Calculated properties

compound, system, method, remark, isotropic ²⁷Al HFCC [MHz], axial part b of the aluminum-27 hyperfine interaction (A∥ = A_iso + 2b) [MHz]
wurtzite aluminum nitride, "Pt_Al, charge -2, spin 1/2, about C1 symmetry, nucleus: Al with 4 N at 1.82 to 1.90 Å, 3.02 Å from the atom with the most spin", r2SCAN on HSE06 geometries, the isotropic part lacks core polarization, 13.5, 1.61